{"formula": "AgTe", "sg": "Pbca", "case": "(010) surface", "xc": "r2SCAN+rVV10", "surface formation energy [J m-2]": 0.4}
{"formula": "(110) HfTi2O6 surface", "sg": "Pbcn", "xc": "DFT-r2SCAN", "surface formation energy [J m-2]": 1.2}
{"formula": "Ti4TaN5", "sg": "P63/mmc", "case": "(10-13) surface", "xc": "DFT-r2SCAN", "surface formation energy [J m-2]": 2.3}
{"formula": "(112) HoScHg surface", "sg": "Pnma", "xc": "DFT-r2SCAN", "surface formation energy [J m-2]": 1.3}
{"formula": "(0001) K2PdPt3S6 surface", "sg": "R-3m", "xc": "r2SCAN+rVV10", "surface formation energy [J m-2]": 0.3}
{"formula": "(310) CaIn3N4 surface", "sg": "P-43m", "xc": "r2SCAN+rVV10", "surface formation energy [J m-2]": 1.3}
{"formula": "(0001) Sn3Ta4O13 surface", "sg": "R3m", "xc": "DFT-r2SCAN", "surface formation energy [J m-2]": 0.8}
{"formula": "(112) Hg3Te2I2 surface", "sg": "Cmm2", "xc": "r2SCAN+rVV10", "surface formation energy [J m-2]": 0.3}